First-principles data

Calculations on NbNiGe [Pnma] with r2SCAN yield a vibrational contribution to the free energy at 50 K of 36 meV/atom, a vibrational contribution to the free energy at 100 K of 33 meV/atom, a vibrational contribution to the free energy at 200 K of 18 meV/atom, a vibrational contribution to the free energy at 298 K of -8 meV/atom, a vibrational contribution to the free energy at 600 K of -129 meV/atom and a vibrational contribution to the free energy at 1000 K of -349 meV/atom.
With r²SCAN+U, we obtain for AgNi2CoF8 [Cmmm] a vibrational contribution to the free energy at 50 K of 47 meV/atom, a vibrational contribution to the free energy at 100 K of 45 meV/atom, a vibrational contribution to the free energy at 200 K of 33 meV/atom, a vibrational contribution to the free energy at 298 K of 12 meV/atom, a vibrational contribution to the free energy at 600 K of -94 meV/atom and a vibrational contribution to the free energy at 1000 K of -292 meV/atom.
Calculations on Ba2YInS5 [Cmc21] with r²SCAN+rVV10 yield a vibrational contribution to the free energy at 50 K of 31 meV/atom, a vibrational contribution to the free energy at 100 K of 27 meV/atom, a vibrational contribution to the free energy at 200 K of 7 meV/atom, a vibrational contribution to the free energy at 298 K of -23 meV/atom, a vibrational contribution to the free energy at 600 K of -160 meV/atom and a vibrational contribution to the free energy at 1000 K of -400 meV/atom.
Calculations on Cs2Hg3Ge2S8 [P-1] with r²SCAN+rVV10 yield a vibrational contribution to the free energy at 50 K of 30 meV/atom, a vibrational contribution to the free energy at 100 K of 23 meV/atom, a vibrational contribution to the free energy at 200 K of -3 meV/atom, a vibrational contribution to the free energy at 298 K of -39 meV/atom, a vibrational contribution to the free energy at 600 K of -192 meV/atom and a vibrational contribution to the free energy at 1000 K of -453 meV/atom.